With r2SCAN meta-GGA, we obtain for Au4CsRb3 (R-3m) a formation enthalpy of -0.3 eV/atom. Calculations on AlCuPtTi2 (Amm2) with r2SCAN meta-GGA (remark: doubtful: it includes the strain energy of another functional's geometry) yield a formation enthalpy of -0.6 eV/atom. Calculations on Au6HfMg5 (C2/m) with r2SCAN meta-GGA yield a formation enthalpy of -0.6 eV/atom. Calculations on AlFe2Mo (Fm-3m) with DFT-LDA (remark: not the ground state; doubtful: it includes the strain energy of another functional's geometry) yield a formation enthalpy of -0.2 eV/atom. Calculations on AsSnTe3 (R3m) with r2SCAN+rVV10+SOC (remark: doubtful: it includes the strain energy of another functional's geometry) yield a formation enthalpy of -0.1 eV/atom. Calculations on Ca3Sn (P6_3/m) with vdW-DF3-opt1 (remark: doubtful: it includes the strain energy of another functional's geometry) yield a formation enthalpy of -0.5 eV/atom. With DFT-LDA, we obtain for PdPt3Se3Te5 (R3) a formation enthalpy of -0.3 eV/atom. Calculations on CdCsF6LiRb (F-43m) with SevenNet-0 (machine-learned potential) yield a formation enthalpy of -2.3 eV/atom. Calculations on Ni3PtSi4Ta4 (P-43m) with DFT (PBEsol) yield a formation enthalpy of -0.4 eV/atom. With PET-OMAD-S (machine-learned potential), we obtain for WRuCu2Al6 (Amm2) a formation enthalpy of -0.2 eV/atom. With r2SCAN meta-GGA, we obtain for chalcopyrite silver aluminum disulfide a formation enthalpy of -0.9 eV/atom. With SevenNet-l3i5 (machine-learned potential), we obtain for Ge2NbSi2W (C2/m) a formation enthalpy of -0.2 eV/atom. With r2SCAN+D3(BJ), we obtain for H2S2SeTh2 (R-3m) a formation enthalpy of -1.7 eV/atom. With SevenNet-0 (machine-learned potential), we obtain for Cr2KLi2NaSe8Ti2 (C2/m) a formation enthalpy of -1.0 eV/atom. Calculations on BaIrO3 (barium iridium trioxide) (P6_3mc) with rVV10 yield a formation enthalpy of -1.8 eV/atom. Calculations on ZrNi2Cu (I4/mmm) with r2SCAN+rVV10 yield a formation enthalpy of -0.3 eV/atom. Calculations on ScRh2Pt (P4/mmm) with DFT (PBEsol) yield a formation enthalpy of -0.8 eV/atom. Experiment gives BaSiF6 (R-3m) a formation enthalpy of -705.6 kcal/mol (298 K). Calculations on BaSiF6 (barium silicofluoride) (R-3m) with DFT-LDA (remark: doubtful: it includes the strain energy of another functional's geometry) yield a formation enthalpy of -3.9 eV/atom. Experimentally, FeVO4 (P-1) has a formation enthalpy of -277.72 kcal/mol (298 K). Calculations on wolframite-type iron(III) vanadate (P2/c) with r2SCAN meta-GGA (remark: not the ground state; doubtful: it includes the strain energy of another functional's geometry) yield a formation enthalpy of -2.2 eV/atom. Calculations on Ga6LaNiPt3 (P-6m2) with DFT-LDA (remark: doubtful: it includes the strain energy of another functional's geometry) yield a formation enthalpy of -0.7 eV/atom. With r2SCAN meta-GGA, we obtain for CoFe6Mn3Ni6 (I4mm) a formation enthalpy of -0.1 eV/atom. Calculations on BRh6Ti2 (Fm-3m) with r2SCAN meta-GGA yield a formation enthalpy of -0.7 eV/atom. With r2SCAN meta-GGA, we obtain for NTi3 (R-3c) a formation enthalpy of -1.1 eV/atom. With BEEF-vdW, we obtain for LaRhGe (I41md) (remark: doubtful: it includes the strain energy of another functional's geometry) a formation enthalpy of -0.9 eV/atom.